Calculated properties

With MVS, we obtain for AgScSe2 in P3m1, #156 (keeping the AgAlSe2 lattice) a calculated E_g (direct) of 1.496 eV.
Calculations on Yb2O2S in P-3m1 (at 3 GPa) with N12-SX yield a volume per atom of 15.1 Å³ per atom.